Calculations on In3NPAs (P3m1) with PBE yield an a-axis lattice constant of 4.044 angstrom, a c-axis lattice parameter of 10.07 angstrom, a mass density of 5.407 g/cm3, an average nearest-neighbor distance ⟨d_NN⟩ of 2.408 angstrom, a shortest bond length from In to its first coordination sphere of 2.192 angstrom and a maximum first-shell bond length around indium of 2.685 angstrom.
Calculations on KBa4Fe10As10 (I4/m) with PBE yield an a-axis lattice constant of 8.860 angstrom and a c-axis lattice parameter of 12.88 angstrom.
Calculations on TaNb2VO10 (Pm) (+2% uniaxial strain along [010]) with r2SCAN yield an a-axis lattice constant of 3.944 angstrom, a unit-cell edge length b of 3.846 angstrom, a c-axis lattice parameter of 12.55 angstrom, a mass density of 5.041 g/cm3, an average nearest-neighbor distance ⟨d_NN⟩ of 1.831 angstrom and a shortest bond length from V to its first coordination sphere of 1.600 angstrom.
With PBE, we obtain for ZrTi2V2N5 (Immm) (+0.5% biaxial strain in the (001) plane) an a-axis lattice constant of 3.046 angstrom, a unit-cell edge length b of 4.327 angstrom, a c-axis lattice parameter of 15.00 angstrom, a mass density of 6.028 g/cm3, an average nearest-neighbor distance ⟨d_NN⟩ of 2.098 angstrom and a shortest bond length from Ti to its first coordination sphere of 2.078 angstrom.